Computed values

r2SCAN + spin-orbit coupling predicts that Ni5PdPt6 in Cmmm has a magnetic anisotropy energy density of 1.15 MJ/m³, a MCA energy of 0.23 meV per magnetic atom, a μ₀H_a of 5.6 T, a κ (magnetic hardness) of 2.31 and a theoretical limit of the magnetic energy product (BH)_max of 54 kJ/m³.

r2SCAN + spin-orbit coupling gives Ni1 Ti2 V2 in I4/mmm a magnetic anisotropy energy density of 0.016 MJ/m³ and a MCA energy of 0.0034 meV per magnetic atom.

r2SCAN + spin-orbit coupling predicts that In1 Te8 V4 in F-43m has a magnetic anisotropy energy density of -1.15 MJ/m³ and a MCA energy of -0.64 meV per magnetic atom.

r2SCAN + spin-orbit coupling predicts that As4 Fe1 La4 O4 Ru3 in P-42m has a magnetic anisotropy energy density of -0.32 MJ/m³ and a MCA energy of -0.57 meV per magnetic atom.

r2SCAN + spin-orbit coupling gives Pd2PtAg in R-3m a magnetic anisotropy energy density of -2.30 MJ/m³ and a MCA energy of -0.30 meV per magnetic atom.

r2SCAN + spin-orbit coupling gives Al1 Co2 Nb2 in P4/mbm a magnetic anisotropy energy density of 0.55 MJ/m³ and a MCA energy of 0.12 meV per magnetic atom.

r2SCAN + spin-orbit coupling predicts that As1 Cr1 Pd14 in Amm2 has a magnetic anisotropy energy density of 0.30 MJ/m³ and a MCA energy of 0.45 meV per magnetic atom.

r2SCAN + spin-orbit coupling gives NbVNi2 in P4/mmm a magnetic anisotropy energy density of 0.11 MJ/m³ and a MCA energy of 0.036 meV per magnetic atom.

r2SCAN + spin-orbit coupling gives EuAg2SiS4 in I222 a magnetic anisotropy energy density of 0.36 MJ/m³ and a MCA energy of 0.39 meV per magnetic atom.

r2SCAN + spin-orbit coupling predicts that Al2 Mn1 Pd9 in P4/mmm has a magnetic anisotropy energy density of -0.030 MJ/m³ and a MCA energy of -0.032 meV per magnetic atom.

r2SCAN + spin-orbit coupling gives Cr3C2 in Pnma a magnetic anisotropy energy density of 0.020 MJ/m³ and a MCA energy of 0.0018 meV per magnetic atom.

r2SCAN + spin-orbit coupling predicts that Fe4 Zn1 in I4/m has a magnetic anisotropy energy density of -1.30 MJ/m³ and a MCA energy of -0.12 meV per magnetic atom.

r2SCAN + spin-orbit coupling predicts that C1 Co6 N1 Zn2 in P4/mmm has a magnetic anisotropy energy density of 0.067 MJ/m³ and a MCA energy of 0.0071 meV per magnetic atom.

r2SCAN + spin-orbit coupling gives Al1 Co6 Ti5 in Immm a magnetic anisotropy energy density of 0.025 MJ/m³, a MCA energy of 0.0040 meV per magnetic atom, a μ₀H_a of 0.17 T, a κ (magnetic hardness) of 0.49 and a theoretical limit of the magnetic energy product (BH)_max of 26 kJ/m³.

r2SCAN + spin-orbit coupling predicts that Fe1 Rh9 Ti2 in P4/mmm has a magnetic anisotropy energy density of -0.31 MJ/m³ and a MCA energy of -0.32 meV per magnetic atom.

r2SCAN + spin-orbit coupling gives Co6 Ge2 Si1 in Amm2 a magnetic anisotropy energy density of 0.13 MJ/m³ and a MCA energy of 0.014 meV per magnetic atom.